Calculated properties

When NpSi2 (space group C2/c) (+3.6% uniaxial strain along [010]) is calculated with HSE06, the net magnetization is 0.00 μB/atom. We ran PBEsol on Mn2FeCo (space group Amm2) (-1% biaxial strain parallel to (001)) and found that its atomic volume is 10.0 Å3/atom. When MnFe2Al4 (space group R-3m) (at 15 GPa) is calculated with PBEsol (remark: doubtful), the net magnetization is 0.00 μB/atom. We ran PBEsol on ScHf5N4 (space group C2/m) and found that its E_f is -1.63 eV per atom. We ran r2SCAN+SOC on Ir2Pb (space group Pnma) and found that its atomic volume is 17.4 Å3/atom. When Sb2STe2 (space group P2/m) (-1% uniaxial strain along [010]) is calculated with rev-vdW-DF2, the atomic volume is 29.9 Å3/atom. We ran PBEsol on ZrS (space group P4/nmm) (+2% strain along [100], no Poisson relaxation) and found that its electronic density of states near the Fermi level (within about 0.2 eV) is 0.664 states/eV per atom, its mean Fermi velocity ⟨v_F⟩ is 5.073 10⁵ m/s, its elastic strain energy is 4.355 meV atom⁻¹ and its applied uniaxial stress (σ > 0 for tension) is 4.068 GPa. When C10H18Br2N4S2Sn (space group P-1) (at a pressure of 3 GPa) is calculated with rVV10 (remark: doubtful: the cells may differ in a second way, such as a distortion that only some of them made, so their differences needn't come from the stated change), the lowest q = 0 optical phonon frequency ν_opt (minus sign if imaginary) is 51.67 cm⁻¹. When LaFeO3 (space group R-3c) (parallel (FM) spin order) is calculated with PBEsol, the net magnetization is 0.57 μB/atom. When LaFeO3 (orthorhombic perovskite, Pnma) is measured, the saturation moment per atom is 0.0088 μB (single crystal, in a saturating field, weak ferromagnetic moment of canted antiferromagnet, bulk). We ran PBEsol on keatite (SiO2) (space group P43212) (uniaxial strain ∥ [110]: -3%) and found that its mean ε_trans is 1.728 %. We ran HSE06 on Sr3N2 (space group P-3m1) and found that its E_f is -0.38 eV per atom. Experimentally, Sr3N2 (phase not stated) has a formation enthalpy of -93.4 kcal/mol, or -0.81 eV/atom (298 K). When C14H16N2Te6 (space group P-1) (at a pressure of 4 GPa) is calculated with HSE06+D3(BJ), the electron band mass is 1.50 mₑ.